Q: What does DFT-HSE06 give for SmAgSe2 (space group P3m1, No. 156) (remark: 4f levels left out)?
A: The calculated minimum vertical gap between the valence and conduction bands is 2.55 eV.